{"formula": "gas-phase reaction Si(SiH3)F3 → SiF3 + SiH3", "xc": "a collision-limit estimate on CCSD(T)//PBE0-D3(BJ)", "remark": "not checked against measurements", "log10 of an upper bound on the high-pressure rate constant in s⁻¹ (200 °C)": -19.7, "log10 of an upper bound on the high-pressure rate constant in s⁻¹ (300 °C)": -13.1, "log10 of an upper bound on the high-pressure rate constant in s⁻¹ (400 °C)": -8.5}
{"formula": "gas-phase reaction Sr(iPr-fmd)2 → Sr(iPr-fmd) + iPr-fmd", "case": "iPr-fmd: N,N'-diisopropylformamidinato", "xc": "a collision-limit estimate on r2SCAN-D4//PBE0-D3(BJ)", "remark": "not checked against measurements", "log10 of an upper bound on the high-pressure rate constant in s⁻¹ (200 °C)": -23.2, "log10 of an upper bound on the high-pressure rate constant in s⁻¹ (300 °C)": -15.5, "log10 of an upper bound on the high-pressure rate constant in s⁻¹ (400 °C)": -10.1}
{"formula": "gas-phase reaction Sn(NHMe)4 → Sn(NHMe)3 + NHMe", "xc": "a collision-limit estimate on ωB97M(2)//PBE0-D3(BJ)", "remark": "not checked against measurements", "log10 of an upper bound on the high-pressure rate constant in s⁻¹ (200 °C)": -10.9, "log10 of an upper bound on the high-pressure rate constant in s⁻¹ (300 °C)": -5.6, "log10 of an upper bound on the high-pressure rate constant in s⁻¹ (400 °C)": -1.9}
{"formula": "the gas-phase reaction GeHF3 → GeF3 + H", "xc": "a collision-limit estimate on ωB97M(2)//PBE0-D3(BJ)", "remark": "not checked against measurements", "log10 of an upper bound on the high-pressure rate constant in s⁻¹ (200 °C)": -22.8, "log10 of an upper bound on the high-pressure rate constant in s⁻¹ (300 °C)": -15.9, "log10 of an upper bound on the high-pressure rate constant in s⁻¹ (400 °C)": -11.0}
{"formula": "the gas-phase reaction InHEt2 → InEt2 + H", "xc": "a collision-limit estimate on CCSD(T)//PBE0-D3(BJ)", "remark": "not checked against measurements", "log10 of an upper bound on the high-pressure rate constant in s⁻¹ (200 °C)": -15.9, "log10 of an upper bound on the high-pressure rate constant in s⁻¹ (300 °C)": -10.2, "log10 of an upper bound on the high-pressure rate constant in s⁻¹ (400 °C)": -6.2}
{"formula": "gas-phase reaction [InMe2(vinyl)]2 → 2 InMe2(vinyl)", "xc": "a collision-limit estimate on r2SCAN-D4//PBE0-D3(BJ)", "remark": "not checked against measurements", "log10 of an upper bound on the high-pressure rate constant in s⁻¹ (200 °C)": 10.1, "log10 of an upper bound on the high-pressure rate constant in s⁻¹ (300 °C)": 11.8, "log10 of an upper bound on the high-pressure rate constant in s⁻¹ (400 °C)": 12.9}
{"formula": "gas-phase reaction SnH3(CF3) → SnH3 + CF3", "xc": "a collision-limit estimate on ωB97M-V//PBE0-D3(BJ)", "remark": "not checked against measurements", "log10 of an upper bound on the high-pressure rate constant in s⁻¹ (200 °C)": -12.7, "log10 of an upper bound on the high-pressure rate constant in s⁻¹ (300 °C)": -7.3, "log10 of an upper bound on the high-pressure rate constant in s⁻¹ (400 °C)": -3.6}
{"formula": "gas-phase reaction MnCp(CO)2(NCMe) → MnCp(CO)(NCMe) + CO", "case": "NCMe: acetonitrile", "xc": "a collision-limit estimate on CCSD(T)//PBE0-D3(BJ)", "remark": "not checked against measurements", "log10 of an upper bound on the high-pressure rate constant in s⁻¹ (200 °C)": -0.7, "log10 of an upper bound on the high-pressure rate constant in s⁻¹ (300 °C)": 2.9, "log10 of an upper bound on the high-pressure rate constant in s⁻¹ (400 °C)": 5.3}
{"formula": "the gas-phase reaction BCl(OH)2 → BCl(OH) + OH", "xc": "a collision-limit estimate on ωB97M(2)//PBE0-D3(BJ)", "remark": "not checked against measurements", "log10 of an upper bound on the high-pressure rate constant in s⁻¹ (200 °C)": -49.2, "log10 of an upper bound on the high-pressure rate constant in s⁻¹ (300 °C)": -37.3, "log10 of an upper bound on the high-pressure rate constant in s⁻¹ (400 °C)": -29.0}
{"formula": "the gas-phase reaction SnCl(OiPr)3 → Sn(OiPr)3 + Cl", "xc": "a collision-limit estimate on ωB97M-V//PBE0-D3(BJ)", "remark": "not checked against measurements", "log10 of an upper bound on the high-pressure rate constant in s⁻¹ (200 °C)": -24.5, "log10 of an upper bound on the high-pressure rate constant in s⁻¹ (300 °C)": -17.3, "log10 of an upper bound on the high-pressure rate constant in s⁻¹ (400 °C)": -12.3}
{"formula": "gas-phase reaction YCl3(C2H4) → YCl3 + C2H4", "xc": "a collision-limit estimate on ωB97M-V//PBE0-D3(BJ)", "remark": "not checked against measurements", "log10 of an upper bound on the high-pressure rate constant in s⁻¹ (200 °C)": 8.1, "log10 of an upper bound on the high-pressure rate constant in s⁻¹ (300 °C)": 9.6, "log10 of an upper bound on the high-pressure rate constant in s⁻¹ (400 °C)": 10.6}
{"formula": "the gas-phase reaction HfCl2(OH)2 → HfCl2(OH) + OH", "xc": "a collision-limit estimate on CCSD(T)//PBE0-D3(BJ)", "remark": "not checked against measurements", "log10 of an upper bound on the high-pressure rate constant in s⁻¹ (200 °C)": -44.0, "log10 of an upper bound on the high-pressure rate constant in s⁻¹ (300 °C)": -33.3, "log10 of an upper bound on the high-pressure rate constant in s⁻¹ (400 °C)": -25.8}
{"formula": "gas-phase reaction Ga(iPr)3 → Ga(iPr)2 + iPr", "xc": "a collision-limit estimate on ωB97M-V//PBE0-D3(BJ)", "remark": "not checked against measurements", "log10 of an upper bound on the high-pressure rate constant in s⁻¹ (200 °C)": -9.2, "log10 of an upper bound on the high-pressure rate constant in s⁻¹ (300 °C)": -4.0, "log10 of an upper bound on the high-pressure rate constant in s⁻¹ (400 °C)": -0.3}
{"formula": "gas-phase reaction RhCl(cod) → RhCl + cod", "case": "cod: 1,5-cyclooctadiene", "xc": "a collision-limit estimate on ωB97M(2)//PBE0-D3(BJ)", "remark": "not checked against measurements; spin-orbit coupling is treated only roughly", "log10 of an upper bound on the high-pressure rate constant in s⁻¹ (200 °C)": -20.8, "log10 of an upper bound on the high-pressure rate constant in s⁻¹ (300 °C)": -13.8, "log10 of an upper bound on the high-pressure rate constant in s⁻¹ (400 °C)": -8.9}
{"formula": "the gas-phase reaction TiPh(OMe)3 → Ti(OMe)3 + Ph", "xc": "a collision-limit estimate on CCSD(T)//PBE0-D3(BJ)", "remark": "not checked against measurements", "log10 of an upper bound on the high-pressure rate constant in s⁻¹ (200 °C)": -11.5, "log10 of an upper bound on the high-pressure rate constant in s⁻¹ (300 °C)": -5.9, "log10 of an upper bound on the high-pressure rate constant in s⁻¹ (400 °C)": -2.0}
{"formula": "gas-phase reaction MoF5(OiPr) → MoF5 + OiPr", "xc": "a collision-limit estimate on r2SCAN-D4//PBE0-D3(BJ)", "remark": "not checked against measurements", "log10 of an upper bound on the high-pressure rate constant in s⁻¹ (200 °C)": -13.2, "log10 of an upper bound on the high-pressure rate constant in s⁻¹ (300 °C)": -7.4, "log10 of an upper bound on the high-pressure rate constant in s⁻¹ (400 °C)": -3.3}